Simulation summary

Crystal & Case & Functional & Remark & Length of the shortest silicon–silicon bond [angstrom] & Maximum bond distance r_max(Si–Si) [angstrom] & Distance from surface Si to the bonded O atom of the adsorbate [angstrom] \\
\hline
bare (100)-oriented silicon surface with asymmetric dimers in a primitive (2×2) pattern & surface Si atom (bonded to 3 Si, and to O of the adsorbate; 0.4 Å below the adsorbate-free surface's top heavy atom) beside intact adsorbed SiMe3(OH), adsorbed at an areal density of 0.85/nm² & r2SCAN+rVV10 & at best metastable, as a reacted form is lower & 2.36 & 2.42 & 1.86 \\